DFT results

Crystal, Space group, System, Method, Surface formation energy [J m⁻²]
ScRh4, I4/m, "(110) surface, 8.6 Å film", PET-MAD-S 1.6 (machine-learned potential), 2.66